Task: estimate the DFT-r2SCAN result for Y3PdAg2In3 [P-62m].
Answer: N(EF) 0.49 per eV per atom

Task: estimate the r2SCAN+U result for FeO4Pd [I41md].
Answer: N(EF) 0.23 per eV per atom